DFT results

## Cd3HgTe4 (Pm)
HSE06 hybrid DFT results
theoretical E_g (direct): 1.046 eV
experiment: Cd0.75Hg0.25Te (alloy, F-43m): optical gap 1.15 eV (film, electrodeposited as x = 0.72, annealed at 300 C with Hg loss, optical absorption)

## Li2CsAsBr6 (R-3, rhombohedral)
HSE06 hybrid DFT results
theoretical E_g (direct): 3.987 eV

## In2Al2P3As (R3m), +2% uniaxial strain along [0001]
mBEEF results
theoretical E_g (direct): 1.328 eV

## InAl3AsBi3 (Amm2, orthorhombic), at the lattice parameters of InAl3AsSb3
HSE06 hybrid DFT results
theoretical E_g (direct): 0.410 eV

## NaHgSbSe4 (I-4), on the lattice of NaHgSbS4
GW (G0W0 from HSE06) results
theoretical E_g (direct): 2.491 eV

## LuBrI2 (P2_1/m, monoclinic), at the lattice parameters of LaBrI2
SCAN+rVV10 results
theoretical E_g (direct): 2.420 eV

## InSc2YN4 (I4/mmm, tetragonal), uniaxially strained by -1% along [110]
HSE06 hybrid DFT results
theoretical E_g (direct): 1.739 eV

## InIrZrMg (F-43m, cubic)
WC results
theoretical E_g (direct): 1.246 eV

## YLi2RbCl6 (R-3, rhombohedral), P = 6 GPa
revM06 results
theoretical E_g (direct): 8.791 eV

## AuNCO (Cmcm, orthorhombic)
evGW0@r²SCAN results
theoretical E_g (direct): 2.600 eV

## Cs2Sn2Cl5I (Amm2)
DFT (PBEsol) results
theoretical E_g (direct): 0.836 eV

## ZrHf3Se8 (P-3m1, trigonal), P = 2 GPa
HSE06 hybrid DFT results
theoretical E_g (direct): 1.663 eV

## Mo3Se3S2Te (P1, triclinic)
r2SCAN meta-GGA results
theoretical E_g (direct): 0.547 eV

## MgAgCl3 (R-3), +4.5% biaxial strain in the (0001) plane, other dimensions held
r²SCAN0 results
theoretical E_g (direct): 5.728 eV

## MoCl6 (R-3, rhombohedral), P = 8 GPa
B1WC results
theoretical E_g (direct): 1.412 eV

## InNaRb2F6 (I4/m, tetragonal), biaxial ε_∥ = +1.2%, (110) plane
BLYP+D3(BJ) results
theoretical E_g (direct): 5.051 eV

## Au2MgSiS4 (Pmn21)
r²SCAN+SOC results
theoretical E_g (direct): 2.142 eV

## 2H-silicon carbide (P6_3mc, hexagonal)
DFT (PBEsol) results
theoretical E_g (direct): 3.860 eV
experiment: SiC (3C, F-43m): smallest direct gap 6.0 eV (298 K)

## β-cristobalite-type GeO2 (I-42d), +1% biaxial strain in the (001) plane
DD-RSH-CAM results
theoretical E_g (direct): 8.641 eV
experiment: unstrained GeO2 (rutile, P42/mnm): band gap 4.68 eV

## MgBa2SeO6 (Fm-3m, cubic)
evGW0@PBEsol results
theoretical E_g (direct): 3.380 eV

## BiLi2SbSe4 (P2/m, monoclinic)
HSE06 hybrid DFT results
theoretical E_g (direct): 1.293 eV

## ThTeF2 (Pmmn, orthorhombic), uniaxial ε_[001] = -2.4%, ε_⊥ = 0
HSE06 hybrid DFT results
theoretical E_g (direct): 2.174 eV
total energy per atom referenced to zero strain: 4.858 meV per atom
uniaxial stress σ (positive in tension): -3.414 GPa

## Al3GaAsSb3 (R3m, rhombohedral), uniaxially strained by +1.5% along [1-100]
TASK results
theoretical E_g (direct): 1.166 eV

## Hf2N2Se (P6_3/mmc, hexagonal), biaxial ε_∥ = +0.75%, (0001) plane
HSE06 hybrid DFT results
theoretical E_g (direct): 2.752 eV
total energy per atom referenced to zero strain: 1.875 meV per atom
average in-plane normal stress (+ tensile, − compressive): 2.654 GPa